Calculated properties

monoclinic C6H5NSe3 in P21/m, at p = 1 GPa
functional: LMBJ
theoretical min. direct gap: 1.139 eV

NiCo2Ir2ZnGa2 in P4mm
functional: MACE-MPA-0 (machine-learned potential)
remark: without LO-TO splitting
top zone-centre optical mode: 233 cm-1

tetragonal Ga5SiTe4 in I4/m
functional: PBEsol
E_f: -0.1 eV/atom

tetragonal In3GaAs3P in P4/mmm
functional: r2SCAN
average volume per atom: 22 Å³ per atom